First-principles data

crystal & symmetry & case & theory & remark & result & experiment \\
\hline
TaBiN$_2$S & P-6m2 & neutral missing Bi atom (VBi), supercell of 30 atoms & LAK & - & density of states within about 0.4 eV of the Fermi energy 0.289 states/eV per atom & - \\
CoNiGeSi & - & (001) film, about 9 Å thick (on the ordered crystal's own axes), with Ru for the outermost Co & PBE & - & electron work function 4.6 eV & - \\
ordered Zn$_{0.5}$Cd$_{0.5}$SnO$_3$ & R3 & - & PBEsol & - & volume per atom 12 Å³/atom & - \\
AuAgSSe (11-20) surface & R3m & 8.0 Å thin film & PBEsol & doubtful: it includes the strain energy of another functional's geometry & surface energy per unit area 0.2 J/m² & - \\
ordered HfSe$_{0.75}$S$_{1.25}$ & Cm & atomically thin sheet, 3-layer & HSE06@PBE & - & CBM depth below vacuum 4.8 eV & - \\
ordered In$_{0.5}$Ga$_{0.5}$AlO$_3$ & Cm & neutral missing Al atom (VAl) (4-fold site), 30-atom cell, chemical potentials of the pure elements & PBEsol & - & formation energy E$_f$ 12.2 eV & - \\
ordered Sc$_{0.6}$Ga$_{0.4}$N & C2/m & - & PBEsol & - & computed smallest valence-to-conduction band gap at the same k-point 1.427 eV & - \\
GaTe & - & neutral missing Te atom (VTe) in a sheet, supercell of 36 atoms at an in-plane biaxial strain of +2.4% & LDA & doubtful & ionization potential 5.0 eV & - \\
YInScAlN4 & P2/m & - & r2SCAN & - & volume per atom 12 Å³/atom & - \\
WNbS$_3$Se & P1 & P replacing Se (PSe) (next to 2 Nb and 1 W), 1-in-4 replacement & PET-MAD-S 1.6 (machine-learned potential) & doubtful: it includes the strain energy of another functional's geometry & substitution energy E$_{sub}$ 1.3 eV & - \\
CSi$_7$ (11-20) surface & R3m & 3.7 Å thin film & PBEsol & - & computed smallest valence-to-conduction band gap at the same k-point 0.742 eV & - \\
NbS$_2$ (100) surface & P4$_2$/mnm & 9.0 Å thin film & PBEsol & - & mean nearest-neighbour (NN) spacing 2.368 angstrom; film thickness (nucleus to nucleus) 8.733 angstrom; smallest interatomic separation 2.318 angstrom & - \\
L12 InLa$_3$ (111) surface & Pm-3m & 5.9 Å thin film & PBE & - & surface energy per unit area 0.7 J/m² & - \\
half-Heusler CoTiSb & - & neutral H interstitial defect (H$_{\mathrm{i}}$), supercell of 24 atoms & r2SCAN & - & largest atomic shift in the host crystal 0.113 angstrom & - \\
SnMg$_2$O$_4$ (100) surface & Pbam & 7.8 Å thin film & r2SCAN & - & ionization potential 6.8 eV & - \\
fcc Ca (110) surface & - & 17.4 Å thin film & PBE & doubtful: it includes the strain energy of another functional's geometry & surface energy per unit area 0.6 J/m² & - \\
ZnMgSiO$_4$ & Imma & - & HSE06+D3(BJ) & - & computed widest gap in the density of states around E$_F$ 4.720 eV; computed highest occupied to lowest unoccupied eigenvalue gap 4.720 eV & - \\
AlN & - & - & PBEsol & - & computed smallest valence-to-conduction band gap at the same k-point 3.964 eV & band gap = 6.2 eV (adamantine, 300 K) \\
wurtzite InN & P63mc & (11-20) surface, 3.5 Å film & PW91 & doubtful: it includes the strain energy of another functional's geometry & surface energy per unit area 1.2 J/m² & - \\
T2-Al$_2$MgC$_2$ & P-3m1 & - & HSE06 & - & computed widest gap in the density of states around E$_F$ 2.590 eV; computed highest occupied to lowest unoccupied eigenvalue gap 2.590 eV & - \\
LiOH & - & neutral missing H atom (VH) in a sheet, supercell of 24 atoms & HSE06@PBE & doubtful & ionization potential 6.8 eV & - \\
ordered Hf$_{0.4}$Zr$_{0.2}$Ti$_{0.4}$N & C2/m & - & r2SCAN+SOC & - & density of states within about 0.4 eV of the Fermi energy 0.377 states/eV per atom & - \\
ScIn2AlGa2N6 & Cm & C substituting for N (next to 3 In and 1 Sc), 1 in 18 & r2SCAN+D3(BJ) & - & net μ$_{spin}$ per cell 1 μ_B; maximum site-projected spin moment 0.363 μ_B & - \\
PbS & P6$_3$mc & neutral F interstitial defect (F$_{\mathrm{i}}$), supercell of 36 atoms & SCAN & - & computed widest gap in the density of states around E$_F$ 0.538 eV; computed highest occupied to lowest unoccupied eigenvalue gap 0.000 eV & undoped PbS (phase not stated): band gap = 0.41 eV (bulk value) \\
Sn$_2$GeSeTe$_2$ & P3m1 & - & PBEsol & - & lattice parameter a 4.262 angstrom; unit-cell edge length c 10.57 angstrom; D$_{calc}$ 6.436 g cm⁻³; mean nearest-neighbour (NN) spacing 2.928 angstrom; smallest interatomic separation 2.877 angstrom & - \\
monoclinic HfO$_2$ (001) surface & - & 5.3 Å thin film & PBE & doubtful: the cells may differ in a second way, such as a distortion that only some of them made, so their differences needn't come from the stated change & surface energy per unit area 1.2 J/m² & - \\
BiSbSeTe2 & C2/m & - & PBE+D3(BJ) & - & volume per atom 31 Å³/atom & - \\
Pb$_3$SnSe$_2$Te$_2$ & I4/mmm & - & LDA & - & volume per atom 29 Å³/atom & - \\
InBiSb$_2$Te$_6$ & Cm & atomically thin sheet, thickness 1 layer & PBE+D3(BJ) & - & cleavage energy 0.5 J/m² & - \\
antifluorite K$_2$O (110) surface & - & 4.5 Å thin film & PBEsol & - & surface energy per unit area 0.3 J/m² & - \\
In2TeSe & C2/m & sheet, 2 layers & rev-vdW-DF2 & doubtful: two programs disagree under rev-vdW-DF2 & electron effective mass 0.28 mₑ & - \\
Ga$_6$PAs$_5$ & P3m1 & neutral missing As atom (VAs) (site 3 of 5), 36-atom cell, chemical potentials of the pure elements & r2SCAN+D3(BJ) & doubtful: it includes the strain energy of another functional's geometry & formation energy E$_f$ 3.7 eV & - \\